TmAgTe2 (P3m1): theory against experiment

Density. Calculations give 7.08 g/cm³ with DFT (r2SCAN) and 7.19 g/cm³ with r2SCAN+rVV10. Measurements give 7.93 g/cm³ (trigonal, CuScS2 type, X-ray).